Simulation summary

* Zr3Cu3SiGe2 (P-62m): LDA volume per atom 15.2 A^3/atom